Computed values

A neutral Bi vacancy (site 2 of 3) in Bi3SbSTe5 in P1 (30-atom cell, from the pure elements) was studied in vdW-DF-cx (remark: doubtful: it includes the strain energy of another functional's geometry), where its E_f equals 1.8 eV.
A neutral N interstitial (N_i) in cubic Al3GaN4 in Pm-3m (32 atoms per supercell, pure elements as reference) was studied in DFT (LDA) (remark: doubtful: it includes the strain energy of another functional's geometry), where its E_f equals 3.8 eV.
Within DFT (LDA), a neutral O vacancy (V_O) (next to 1 Cu and 3 Sc) in trigonal ScCu2AlO4 in P-3m1 (32 atoms per supercell, pure elements as reference) (remark: doubtful: it includes the strain energy of another functional's geometry) is found to have an E_f of 6.2 eV.
Within DFT (LDA), a neutral Sb vacancy (V_Sb) (next to 2 Al and 2 Ga) in orthorhombic InGa2AlSb4 in Pmm2 (32 atoms per supercell, pure elements as reference) (remark: doubtful: it includes the strain energy of another functional's geometry) is found to have an E_f of 3.5 eV.
A neutral C vacancy (V_C) in Nb2CAs MAX phase (32 atoms per supercell, pure elements as reference) was studied in SevenNet-0 (machine-learned potential), where its E_f equals 1.4 eV.
A neutral Hg vacancy in hexagonal HgO in P3121 (24-atom cell, O-rich) was studied in DFT (LDA) (remark: doubtful: it includes the strain energy of another functional's geometry), where its E_f equals 2.0 eV.
A neutral O vacancy (V_O) (site 5 of 5) in monoclinic Ba2Pd7Hg3O14 in C2/m (26 atoms per supercell, pure elements as reference) was studied in PW91 (remark: doubtful: it includes the strain energy of another functional's geometry), where its E_f equals 1.8 eV.
A neutral H interstitial in Ge3Sn2SiN8 in Pm (28-atom cell, from the pure elements) was studied in MACE-MPA-0 (machine-learned potential), where its E_f equals -0.3 eV.